formula; symmetry; case; theory; remark; result
K2NiF4-type Ba₂ZrO₄; -; point defect C_O (next to 2 Zr), 1 in 20; MGGAC; -; net μ_spin per cell 2.014 μB
Sc5ZrIn4; P4/mmm; -; r²SCAN; -; D(E) averaged from about 0.4 eV below to about 0.4 eV above EF 0.792 states/eV per atom
SrTaNO₂; I4cm; point defect Y_Sr, 1 in 8; r²SCAN; -; ΔE_sub 0.1 eV
Ni₃Ga₂Al; P4/mmm; -; r2SCAN+rVV10; -; D(E) averaged from about 0.2 eV below to about 0.2 eV above EF 0.413 states/eV per atom
Ra₂GeO₄(001); I4/mmm; 13.3 Å film; r2SCAN+D3(BJ); -; electron affinity (EA) 0.6 eV
Ni₃Sn₂Sb(110); Cmcm; 5.9 Å film; r2SCAN+rVV10; -; D(E) averaged from about 0.2 eV below to about 0.2 eV above EF 0.600 states/eV per atom
NaYPO₄F; C2/m; point defect Hf_Y, 1 in 4; HSE06; doubtful: differences from other cells or methods may come from unequal k-meshes, smearings or other settings; largest local magnetic moment (spin contribution) 0.507 μB
Ta₂MoFe; Fm-3m; -; PBEsol; -; "D(E) averaged from about 0.2 eV below to about 0.2 eV above EF 0.496 states/eV per atom; polycrystalline shear modulus in the Voigt-Reuss-Hill approximation 115.8 GPa; polycrystalline Young's modulus (Hill) 300.8 GPa; elastic stiffness c11 460.5 GPa; elastic stiffness c12 142.2 GPa; elastic stiffness c44 93.48 GPa"
Ti₃SnC; C2/m; substitutional vanadium on the titanium site (site 2 of 2), 1 in 18; r²SCAN; -; ΔE_sub 0.7 eV
CoNi₄Cu₃; P2/m; point defect Nᵢ×, 32-atom cell; r²SCAN; -; largest displacement magnitude among host-lattice atoms 0.107 Å
FrNiBr₃; P6₃/mmc; point defect Va_Ni×, 30-atom cell, from the pure elements; r2SCAN+rVV10; doubtful: it includes the strain energy of another functional's geometry; formation energy 3.3 eV
Co₂NiCu; P3m1; -; SevenNet-0 (machine-learned potential); without LO-TO splitting; highest optical phonon frequency at Γ 234 cm⁻¹
In₃Ga₃N₄As₂; Cm; point defect Va_In× (next to 3 N), 36-atom cell; r²SCAN; -; "avg. 1NN radial relaxation around the defect (+ outward, − inward) 0.480 Å; largest displacement magnitude among host-lattice atoms 0.849 Å"
Cs₃KNa₄Se₂Te₂; I4mm; -; PBEsol+D3(BJ); doubtful: it includes the strain energy of another functional's geometry; ΔH_mix relative to K₂Na₂SeTe (P4mm) and Cs₂Na₂SeTe (P4mm) 5.009 meV/atom
Ag2ZnSnS2Te2; Fmm2; neutral Ne interstitial, 32-atom cell, from the pure elements; MACE-MPA-0 (machine-learned potential); -; formation energy 0.3 eV
Mg₂LaNi₉; R-3m; point defect Va_Ni× (site 2 of 3), 36-atom cell; PBEsol; -; "D(E) averaged from about 0.4 eV below to about 0.4 eV above EF 1.096 states/eV per atom; spin polarization around the Fermi energy -10.04 %; net μ_spin per cell 2.978 μB; largest local magnetic moment (spin contribution) 0.153 μB"
PbCdZn2Se4; I-4; -; r2SCAN+SOC; -; orientationally averaged effective hole mass (harmonic average) 0.827 m0
NbSnS₂Se₂; P-3m1; substitutional vanadium on the tin site, 1 in 4; HSEsol; -; largest local magnetic moment (spin contribution) 1.792 μB
Pd9Cu2Zn; P4/mmm; -; HSE06; -; D(E) averaged from about 0.4 eV below to about 0.4 eV above EF 0.658 states/eV per atom
Hf₅AlPb₂; -; slab cut parallel to the (101) plane, about 7 Å thick, with Sn for the outermost Pb; TM; -; WF 3.8 eV
rutile-type ruthenium(IV) oxide; -; point defect As_Ru, 1 in 8; r2SCAN+D3(BJ)-ATM; -; D(E) averaged from about 0.4 eV below to about 0.4 eV above EF 0.541 states/eV per atom
Mo₃S₅Te; -; point defect Va_S× (site 4 of 5) in a sheet, 27-atom cell; r²SCAN; doubtful; ionisation energy 5.4 eV
HfTi5Nb2N8; I4/mmm; Fe substituting for Ti (site 1 of 2), 10% Fe; PBEsol+DMFT; -; "largest lasting magnetic moment of any d shell in the paramagnetic regime 2.512 μB; max. instantaneous d moment 2.671 μB"
L12-ordered CoPt₃; -; point defect Bi_Pt, 1 in 24; MACE-MPA-0 (machine-learned potential); -; ΔE_sub 0.9 eV
Rh₄Ni₃Ge; I4/mmm; -; vdW-DF-C09; -; net magnetic moment μ 0.1 μ_B/atom
SnGe₇C₂; I-4m2; -; r²SCAN; -; compression modulus 86 GPa
In₃GaPSb₃; P1; point defect Sn_P, 1 in 4; r²SCAN; -; "lattice constant a 4.460 Å; unit cell dimension b 7.703 Å; length of lattice vector c 7.787 Å; average bond length at the dopant site (4 nearest neighbors) 2.735 Å; volume change per atom 1.986 %"
palmierite-type Ba₃Nb₂O₈; -; point defect Sn_Nb, 1 in 4; AM05; doubtful: it includes the strain energy of another functional's geometry; ΔE_sub 7.2 eV
V₄InGaC₂(11-20); P-6m2; 5.9 Å film; r²SCAN; -; "mean distance to the closest neighbouring atom 2.135 Å; slab thickness between the outermost nuclei 4.848 Å; shortest interatomic contact 1.896 Å"
B6P5Sb; Cm; neutral Sb-on-P antisite (site 4 of 5), 48-atom cell; HSE06; -; "computed largest spacing between adjacent energy levels near the Fermi level 1.176 eV; computed energy gap between occupied and unoccupied states 1.176 eV"
β-tellurium trioxide(10-10); -; 7.2 Å film; SevenNet-l3i5 (machine-learned potential); -; γ_surf 1.0 J/m²
tetragonal zircon BiVO4; I41/amd; Ga substituting for V, 1 in 6; HSE06; doubtful: it includes the strain energy of another functional's geometry; ΔE_sub 7.3 eV